First-principles data

According to r2SCAN with hybrid band edges, the amorphous Ba0.6La0.4O1.2/InGaAs2 interface (remark: a learned potential made the glass; this method failed its lab check) has an electron injection barrier of 1.946 eV and a hole injection barrier of 1.646 eV.

According to r2SCAN+rVV10, Pnnm NiSb2(010) on 4H SiC(11-20) (remark: this method failed a lab check: work of separation) has a separation work of 1.73 J/m^2.

According to r2SCAN+rVV10, M′-fergusonite-structured YTaO4 (−111) with a Ni (001) overlayer (remark: this method failed a lab check: a work of adhesion's change between two substrates) has an ideal work of separation (W_sep) of 1.41 J/m^2, a min(W_sep, 2γ_metal) of 1.41 J/m^2 and a Young contact angle θ_Y of 121 deg.

At the r2SCAN+rVV10 with HSE06 band edges level, CuPd(110) on LaScO3(001) (orthorhombic perovskite structure) shows an n-type Schottky barrier height of 2.95 eV.